Calculated properties

compound, system, functional, remark, result
"initially bare Si(100), with buckled dimers (p(2×2)), then modified (added HBr: 3.4 per nm²)", "recoil ejection of Br from the surface, kick along the outward normal to the Br atom, which has 1 Br-Si bond to the surface and is outermost, 1.18 nm² cell at 0 K", r2SCAN molecular dynamics, not checked against measurements, estimated asymptotic outward kinetic energy of Br for an initial recoil energy of 5.01 eV 0.17 eV; estimated asymptotic outward kinetic energy of Br for an initial recoil energy of 5.409 eV 0.71 eV
"initially bare Mo(110), then modified (added Br: 4.8 per nm²)", "recoil ejection of Br from the surface, kick along the outward normal to the Br atom, which has 3 Br-Mo bonds to the surface and is outermost, 0.84 nm² cell at 0 K", r2SCAN molecular dynamics, not checked against measurements; the fragment may still share charge with the slab where its flight was stopped, estimated asymptotic outward kinetic energy of Br for an initial recoil energy of 4.395 eV 0.17 eV